Calculated properties

[r2SCAN on r2SCAN+rVV10 geometries] Ge(100)-p(2×2) (clean, buckled dimers), intact adsorbed AlMe2Cl, coverage 0.78 per nm² (remark: at best metastable, as a reacted form is lower): adsorbate-induced VL shift vs. the surface before adsorption = 0.10 eV
[r2SCAN on r2SCAN+rVV10 geometries] uncovered (111) face of In₂O₃ in its bixbyite form, reacted HCOOH (split into CHO2 (on In) and H (on O)), coverage 0.56 per nm² (remark: other products may be lower): adsorbate-induced VL shift vs. the surface before adsorption = -0.24 eV
[r2SCAN on r2SCAN+rVV10 geometries] clean (0001) surface of hexagonal La₂O₃, reacted NF3 (split into NO (with O from the slab, on La and O) and 3 × F (on La)), coverage 0.83 per nm² (remark: other products may be lower): adsorbate-induced VL shift vs. the surface before adsorption = 0.49 eV
[r2SCAN on r2SCAN+rVV10 geometries] (0001) face of alpha-phase Al₂O₃, hydroxylated to 5.1 terminally bound and 5.1 bridge-bonded OH per nm², intact adsorbed pyridine, coverage 0.73 per nm² (remark: a bond of the surface opens): adsorbate-induced VL shift vs. the surface before adsorption = -1.28 eV